DFT results

| Formula | Space group | System | Theory | Remark | Result |
|---|---|---|---|---|---|
| monoclinic Ag4AuCu | C2/m | - | SOGGA | doubtful: the cell and its end members may not have kept one structure | energy of mixing from AuAg2 and CuAg2 in the Immm structure 12.39 meV/atom |
| trigonal Zn5HgMg2Se8 | P3m1 | under uniaxial strain of +1.5% in the [11-20] direction | SevenNet-0 (machine-learned potential) | - | volume 25.4 Å³/atom |
| CuBC4N4 | P-43m | -0.8% biaxial strain in the (001) plane | PBEsol | - | volume 15.4 Å³/atom |
| rhombohedral LaCsTeSe | R3m | - | PBEsol | - | calculated band gap 1.69 eV |
| CsLiSnBr4Cl2 | C2 | - | PBEsol+D3(BJ) | - | electron effective mass 0.79 m_e |
| monoclinic Au2Rb4HCl | P2/m | - | PET-OMat-S (machine-learned potential) | - | volume 39.0 Å³/atom |
| hexagonal Al2NiAgTi2 | P-6m2 | - | PBEsol | - | formation energy -0.33 eV/atom |
| MgCuCd2Se4 | I-42m | - | HSE06 | - | volume 26.1 Å³/atom |